Calculated properties

formula & symmetry & method & mean atomic volume [Å3/atom] \\
\hline
ZrTi2MoGe8 & C222 & vdW-DF3-opt1 & 16.1 \\